{"formula": "SrMgCdH₆", "sg": "P312", "xc": "r²SCAN50", "remark": "doubtful: it includes the strain energy of another functional's geometry", "excess enthalpy over a mechanical mixture of P3̄1m SrMg₂H₆ and P3̄1m SrCd₂H₆ [meV/atom]": 0.202}